Simulation summary

Task: estimate the r²SCAN on HSE06 geometries result for a substitutional Zn impurity at the Ga site next to a substitutional Zn impurity at the Ga site (Zn_Ga–Zn_Ga) in wurtzite gallium mononitride (space group No. 186) (charge -1, spin 1/2, about Cs symmetry, nucleus: Ga with 4 N at 1.92 to 1.95 Å, 1.92 Å from the atom with the most spin) (remark: the isotropic part lacks core polarization; in a test radical the isotropic part was over 25% off the all-electron value).
Answer: A_iso(⁶⁹Ga) -77.4 MHz and anisotropic part (A∥ − a_iso)/2 of the ⁶⁹Ga hyperfine interaction -1.78 MHz

Q: What does PBEsol on HSE06 geometries give for a H interstitial next to a substitutional Li impurity at the Ga site (H_i–Li_Ga) in β-gallium sesquioxide (charge 0, spin 1/2, on the Ga site with 4 O at a mean 1.84 Å, about C1 symmetry, nucleus: Ga with 6 O at 1.92 to 2.08 Å, 2.0 Å from the atom with the most spin) (remark: the isotropic part lacks core polarization)?
A: The A_iso(⁶⁹Ga) is -55.3 MHz and the anisotropic part (A∥ − a_iso)/2 of the ⁶⁹Ga hyperfine interaction is -0.40 MHz.